Simulation summary

tungsten phosphide (WP) (space group P6$_{3}$mc, #186) by PET-MAD-S 1.6 (machine-learned potential) => elastic tensor component C$_{11}$ 126.6 GPa, elastic tensor component C$_{12}$ 75.79 GPa, elastic tensor component C$_{13}$ 125.5 GPa, elastic tensor component C$_{33}$ 385.1 GPa, elastic tensor component C$_{44}$ 0.24 GPa
AgTaN2 (space group R-3m) by PET-OMAD-S (machine-learned potential) => elastic tensor component C$_{11}$ 369.9 GPa, elastic tensor component C$_{12}$ 132.2 GPa, elastic tensor component C$_{13}$ 103.7 GPa, elastic tensor component C$_{33}$ 196.6 GPa, elastic tensor component C$_{44}$ -49.29 GPa
B2 NbRu (space group Pm$\bar{3}$m, #221) by MACE-MPA-0 (machine-learned potential) (remark: doubtful: the cell is unstable against strain in DFT) => elastic tensor component C$_{11}$ 137.2 GPa, elastic tensor component C$_{12}$ 216.6 GPa, elastic tensor component C$_{44}$ 34.83 GPa
silver palladium gold antimonide (AgPd$_{2}$AuSb$_{2}$) (space group P3m1, #156) by MACE-MPA-0 (machine-learned potential) => elastic tensor component C$_{11}$ 118.6 GPa, elastic tensor component C$_{12}$ 102.8 GPa, elastic tensor component C$_{13}$ 74.52 GPa, elastic tensor component C$_{33}$ 80.30 GPa, elastic tensor component C$_{44}$ 6.68 GPa
Ag (space group Fm-3m) by GGA-PBE (remark: doubtful) => elastic tensor component C$_{11}$ 112.5 GPa, elastic tensor component C$_{12}$ 82.60 GPa, ν$_{VRH}$ 0.364, v$_{L}$ (polycrystal) 3.595 km s⁻¹; vs experiment: C11 120 GPa (fcc, single crystal, 298 K), C12 93 GPa (cubic, single crystal, 298 K, adiabatic), Poisson's ratio 0.367 (fcc), longitudinal speed of sound 3.7 km/s (isotropic material)
Er2CH2 (space group I-4m2) by PET-OMat-S (machine-learned potential) => elastic tensor component C$_{11}$ 83.14 GPa, elastic tensor component C$_{12}$ 22.18 GPa, elastic tensor component C$_{13}$ 35.39 GPa, elastic tensor component C$_{33}$ 92.92 GPa, elastic tensor component C$_{44}$ -4.37 GPa
gold aluminum sulfide (AuAlS$_{2}$) (space group P$\bar{3}$m1, #164) by MACE-MPA-0 (machine-learned potential) => elastic tensor component C$_{11}$ 104.5 GPa, elastic tensor component C$_{12}$ 74.24 GPa, elastic tensor component C$_{13}$ 77.41 GPa, elastic tensor component C$_{33}$ 163.5 GPa, elastic tensor component C$_{44}$ -103.1 GPa
Au$_{2}$CuSn intermetallic (space group P$\bar{6}$m2, #187) by PET-OMat-S (machine-learned potential) (remark: doubtful: it relaxed to a cell whose proportions differ from the given one's by over 8%) => elastic tensor component C$_{11}$ 75.28 GPa, elastic tensor component C$_{12}$ 80.55 GPa, elastic tensor component C$_{13}$ 80.07 GPa, elastic tensor component C$_{33}$ 102.3 GPa, elastic tensor component C$_{44}$ 34.32 GPa